DFT (r2SCAN) gives BiAl2Sr5 [I4/mcm, tetragonal] a saturation magnetisation μ_0M_s of 0.089 T and a spin polarization at EF of 44 %.

DFT (r2SCAN) predicts that NbZrGe2Sb2 [P4mm, tetragonal] has a 4d orbital population per Zr atom (occupied states) of 3.3, an EF-referenced center of mass of the occupied Zr 4d partial DOS of -2.21 eV, a 4d orbital population per Nb atom (occupied states) of 4.4, an EF-referenced center of mass of the occupied Nb 4d partial DOS of -2.47 eV, a 4s orbital population per Ge atom (occupied states) of 1.3 and an EF-referenced center of mass of the occupied Ge 4s partial DOS of -8.82 eV.

r2SCAN+U predicts that Ni3CuO4 [Cmmm, orthorhombic] has a me*[001] of 1.4 mₑ, a me* along b of 3.1 mₑ and an electron effective mass along [100] of 9.7 mₑ.

DFT (r2SCAN) gives Sn3RuLa4 [Pmm2, orthorhombic] an average atomic basin volume of lanthanum from Bader analysis of 26.1 Å3, an average atomic basin volume of ruthenium from Bader analysis of 27.4 Å3 and an average atomic basin volume of tin from Bader analysis of 36.8 Å3.

r2SCAN+rVV10 gives Ag2CuBr3 [P3m1] a me* (∥ ab) of 0.24 mₑ and a me*[001] of 0.18 mₑ.

DFT (r2SCAN) gives LaScAs2O8 [P-3m1, trigonal] a CBM effective mass of 1.30 mₑ.

DFT (r2SCAN) predicts that Mg9ZnIn2 [P4/mmm] has an abs. cross section per particle volume (small sphere in water, 400–700 nm) of 7.1 μm²/μm³ and an abs. cross section per particle volume (small sphere in water, 700–1350 nm) of 1.5 μm²/μm³.

DFT (r2SCAN) gives Na3AlCr2Se6 [C2/m] a magnetic moment on the aluminum atom of 0.04 μ_B and a magnetic moment on the chromium atom of 2.96 μ_B.

DFT (r2SCAN) gives K3EuAs2O8 [P21/m, monoclinic] an average QTAIM charge of K of 0.87 e, an average QTAIM charge of Eu of 2.19 e, an average QTAIM charge of As of 2.78 e and an average QTAIM charge of O of -1.30 e.

r2SCAN+U+rVV10 predicts that VMgTlCl6 [C2/c, monoclinic] has an average atomic basin volume of thallium from Bader analysis of 32.6 Å3, an average atomic basin volume of magnesium from Bader analysis of 5.4 Å3, an average atomic basin volume of vanadium from Bader analysis of 9.4 Å3 and an average atomic basin volume of chlorine from Bader analysis of 31.1 Å3.

DFT (r2SCAN) gives boron subphosphide (B6P) [R-3m, rhombohedral] a 2p orbital population per B atom (occupied states) of 2.4, a centre of gravity of the occupied B 2p states with respect to the top of the valence band of -4.48 eV, a 3p orbital population per P atom (occupied states) of 3.1 and a centre of gravity of the occupied P 3p states with respect to the top of the valence band of -4.03 eV.

DFT (r2SCAN) predicts that disodium tetrachloropalladate (Na2PdCl4) [P4/ncc, tetragonal] has a minimum Pd–Cl interatomic distance of 2.32 Å and a minimum Na–Cl interatomic distance of 2.79 Å.